Computed values

* substitutional N at the O site in a-InGaZnO with In:Ga:Zn = 2:1:3, at an O site originally bonded to In at 2.05 Å, Zn at 2.16 Å, In at 2.28 Å, In at 2.29 Å, Fermi level at the conduction band minimum, against ½N2 and ½O2: HISS (remark: a learned potential made the glass; not checked against measurements, and a related check on crystals missed; one site in one model) E_form, charge state +1 5.79 eV, E_form, charge state -1 4.00 eV
* substitutional nitrogen impurity (N_O) in an amorphous oxide of In and Ga in the atomic ratio 1:2, O site originally coordinated by three Ga at 1.87, 1.88 and 2.04 Å, Fermi level at the CBM, relative to ½N2 and ½O2: r²SCAN (remark: a learned potential made the glass; not checked against measurements, and a related check on crystals missed; one site in one model) E_form, charge state +1 5.14 eV, E_form, charge state -1 3.76 eV
* substitutional chlorine impurity (Cl_O) in an amorphous oxide of Ga and Zn in the atomic ratio 1:1, O site, pre-defect bonds 1.92/1.96 Å to Ga and 2.00/2.21 Å to Zn, E_F = E_C, vs. ½Cl2 and ½O2: HSE06 (relaxed in HSE06) (remark: a learned potential made the glass; not checked against measurements; one site in one model; the ion has left its site, so it's more like an interstitial near a neutral vacancy; includes a lasting rearrangement of the glass) E_form, charge state -1 2.33 eV
* hexagonal Ru (P6_3/mmc), V_Ru–V_Ru divacancy: RPBE (remark: the same calculation in r2SCAN missed its lab check on diffusion in compounds, but not in pure metals) energy of formation 5.11 eV
* SiClF2/t-MoSi2(112) (Si-terminated): rev-vdW-DF2 (remark: this method missed its lab check; some starts fell apart, so it may be short-lived) formation energy ΔE_f with respect to gaseous HF, SiH4, HCl and H2 -4.22 eV
* CH3N(C)CH* on Co(0001): optB88-vdW//rev-vdW-DF2 (remark: the same calculation in rev-vdW-DF2 missed its lab check) energy of formation from CH4(g), NH3(g) and H2(g) 3.98 eV
* H interstitial near the amorphous Al2O3/amorphous InGa3Zn2O8 interface, 4.1 Å from interface 2 in a-Al2O3, bonded to 1 O for q = +1 and to 2 Al for q = -1, E_F at the VBM of a-InGa3Zn2O8, relative to H2 molecules: HSE (remark: one site in one model; not checked against measurements) E_form(q = +1) -2.92 eV
* CH3C(CH2)(CH3)N adsorbed on the (110) facet of Al3Ta with Al as the terminating layer: optB88-vdW//rev-vdW-DF2 (remark: the same calculation in rev-vdW-DF2 missed its lab check) energy of formation from CH4(g), NH3(g) and H2(g) 2.20 eV
* extra carbon atom in an interstitial position near the SiO2/SiC(11-20) boundary (4H polytype), 4.7 Å into the amorphous SiO2 from interface 1, bonded to 2 O + 1 Si at charge +2, bonded to 1 O + 2 Si at charge -2, Fermi level at the VBM of 4H-SiC, against graphite: HISS (remark: one site in one model; includes a wider rearrangement of the stack; the defect moves or rebonds away from this site; not converged with the cell's size; not checked against measurements) E_form(q = +1) 3.76 eV
* interstitial O2 molecule in amorphous In-Ga-Zn oxide (In:Ga:Zn = 5:1:3), void-adjacent site, q = 0 geometry: triplet O2, no metal bond on one O, d(O–In) = 2.59 Å for the other, E_F = E_CBM, referenced to gas-phase O2: r²SCAN (remark: a learned potential made the glass; not checked against measurements, and a related check on crystals missed; without dispersion; one site in one model; in a larger cell the conduction band may take its electrons) E_form, charge state -2 0.44 eV
* atomic N adsorbed on Si/Ti-terminated C54-TiSi2(131) (axes a < b < c): r2SCAN+rVV10//rev-vdW-DF2 (remark: the same calculation in rev-vdW-DF2 missed its lab check) formation energy referenced to gas-phase NH3 and H2 -0.75 eV
* CH3N(CH)CH2 adsorbed on Mo(110): r2SCAN+rVV10//rev-vdW-DF2 (remark: the same calculation in rev-vdW-DF2 missed its lab check) energy of formation from CH4(g), NH3(g) and H2(g) 2.19 eV